Formula; Space group; Functional; Result
tetragonal LaRu₂Si₂; I4/mmm; r2SCAN; states at the Fermi level 0.37 per eV per atom
trigonal BaSrAu₂Bi₂; P3̄m1; r2SCAN+rVV10; "shear modulus 26.5 GPa; Young's modulus 67.2 GPa; Poisson ratio 0.27; density 9.36 g/cm³; hydrostatic bulk modulus 43.4 GPa; universal anisotropy index 0.66"
orthorhombic Cu₇Ag; Pmmm; r2SCAN; "nearest neighbours (Cu–Cu) 2.48 Å; nearest neighbours (Cu–Ag) 2.61 Å"
monoclinic Mg₆Pt₅Cu; P2/m; r2SCAN; "plasma frequency 5.89 eV; rms Fermi velocity 9.37 ×10⁵ m/s; resistivity times mean free path 14.4 ×10⁻¹⁶ Ω m²; lowest plasma frequency 5.06 eV; highest plasma frequency 6.73 eV; resistivity times mean free path along best axis 11.5 ×10⁻¹⁶ Ω m²"
tetragonal MgRh₂Ga; P4/mmm; r2SCAN; "unscreened plasma energy of free electrons 5.94 eV; lowest plasmon 18.62 eV; plasmonic quality −ε1/ε2 at 633 nm 0.04; sunlight absorbed by an opaque piece 41 %; daylight through a 10 nm film 28 %; width of hyperbolic range 0.00 eV"
AlRhNpO6; P42nm; r2SCAN; magnetic moment 0.0 μB/atom
trigonal Y₃ScC₂Te₂; P3m1; r2SCAN; "mean Bader basin volume (Y) 15.0 Å³; mean Bader basin volume (Sc) 11.1 Å³; mean Bader basin volume (C) 22.0 Å³; mean Bader basin volume (Te) 35.5 Å³"
triclinic BaBeNpN₃; P1̄; HSE06; theoretical least direct gap 2.15 eV
monoclinic Rb₃Ca₂PuO₆; C2/m; r2SCAN+U; theoretical band gap 2.0 eV
orthorhombic Sc₅Co₂Al₄; Pbam; r2SCAN; resistivity times mean free path along worst axis 50.3 ×10⁻¹⁶ Ω m²
LaPdAlGe2; I-4m2; r2SCAN; formation energy -0.7 eV/atom
orthorhombic C₄H₅N; Pnma; r2SCAN+rVV10; volume 9 Å³/atom
tetragonal Sr₂CaMg₂; P4/mbm; r2SCAN; resistivity times mean free path along worst axis 17.9 ×10⁻¹⁶ Ω m²
triclinic ZnGa₃ON₃; P1; r2SCAN; theoretical least direct gap 0.57 eV
orthorhombic CsLiPaSe₃; Cmcm; r2SCAN+rVV10; volume 30 Å³/atom
hexagonal LuNi₅; P6/mmm; r2SCAN; "mean Bader charge (Lu) 1.70 e; mean Bader charge (Ni) -0.34 e"
tetragonal Fe₄Co₂GeSi; P4̄m2; r2SCAN; volume 11 Å³/atom
hexagonal AuZn₃; P6₃/mmc; r2SCAN; "wavelength (dip in reflectance) 720 nm; reflectance (dip in reflectance) 57 %"
tetragonal Li₂TlAsS₄; I4̄2m; HSE06; theoretical band gap 2.2 eV
Ag3MnSc3S8; R-3m; r2SCAN; formation energy -1.2 eV/atom
tetragonal Ni₂Pt₆Zn; P4₂/mnm; r2SCAN; "magnetisation 0.24 T; spin polarisation at Fermi level -38 %"
monoclinic Ta₇Te₁₂; C2/m; r2SCAN+rVV10; net spin moment (with spin-orbit coupling) 0.83 μB per formula unit
rhombohedral Sr₂LaBiO₆; R3̄; r2SCAN; theoretical band gap 2.8 eV
tetragonal LiCuPu₂O₂Se₂; P4̄m2; r2SCAN; "mean Bader basin volume (Li) 3.3 Å³; mean Bader basin volume (Cu) 15.2 Å³; mean Bader basin volume (Pu) 19.2 Å³; mean Bader basin volume (O) 12.0 Å³; mean Bader basin volume (Se) 29.0 Å³"